With optB88-vdW, we obtain for a neutral As-site vacancy in hexagonal Hf3As2S3 in P-62m (supercell size: 24 atoms) (remark: doubtful: the average over energy may be far from the value at the Fermi level itself, and can even change the other way) a density of electronic states g(E) within roughly 0.4 eV on either side of the Fermi level of 0.228 states/eV per atom. Calculations on a (100)-oriented surface of O'3-sodium nickel oxide (film thickness 7.5 Å) with PBEsol yield a mean nearest-neighbour distance of 1.943 angstrom, a separation of the film's two opposite outermost atomic planes of 7.308 angstrom and a smallest interatomic separation of 1.820 angstrom. With HSE06, we obtain for a sheet of MoSTe in P-3m1 (1 layer) a calculated band gap Eg of 1.69 eV. Calculations on a Pb dopant on a Sb site (7-fold site) in Ir3Ge7-type molybdenum antimonide (1/28 substitution) with LDA yield a substitution energy E_sub of 0.89 eV. Calculations on a (11-20)-oriented surface of trigonal GaAlNAs in P3m1 (film thickness 3.6 Å) with r2SCAN yield an ionisation energy of 5.75 eV. Calculations on a N dopant on a S site in trigonal SnPtSSe3 in P3m1 (1/4 substitution) with rSCAN yield a density of electronic states g(E) within roughly 0.4 eV on either side of the Fermi level of 0.158 states/eV per atom. Calculations on a 2D form of rhombohedral CdGeBr6 in R3 (3 layers thick) with HSE06@PBE yield a calculated band gap Eg of 2.44 eV. Calculations on a 2D form of monoclinic SnSSe in C2/m (2 layers thick) with PBE+D3(BJ) yield a calculated smallest valence-to-conduction band gap at the same k-point of 0.874 eV. With LDA, we obtain for alpha-Na2MgPb an E_f of -0.19 eV per atom. With PBEsol, we obtain for the (100) surface of ZnSb2O6 in P42/mnm (9.4 Å film) an electron affinity of 6.61 eV. With r2SCAN+D3(BJ), we obtain for a sheet of InGa3Se4 in Cm (2 layers) (remark: doubtful) an orientationally averaged effective hole mass (harmonic average) of 3.240 m0. Calculations on a neutral Al-site vacancy (site 4 of 5) in trigonal GaAl5N4As2 in P3m1 (36-atom simulation cell, with respect to the elemental phases) with PBE yield an E_f of 2.02 eV. With PBEsol, we obtain for orthorhombic Cd3Se2S in Cmc2_1 an average electron effective mass of 0.07 m0. Calculations on tetragonal Ag4WO4 in I4/mmm with PET-OMat-S (machine-learned potential) (remark: without LO-TO splitting) yield a highest-frequency Γ mode without LO–TO splitting of 750 cm⁻¹. With PBE, we obtain for monoclinic SnGeS3Se in C2/m (remark: doubtful: the gap is so narrow that the bands may be inverted) an orientationally averaged effective hole mass (harmonic average) of 0.660 m0. Calculations on a 2D form of monoclinic Ga2TeSe in Cm (2 layers thick) with LDA (remark: doubtful) yield an ionisation energy of 5.51 eV.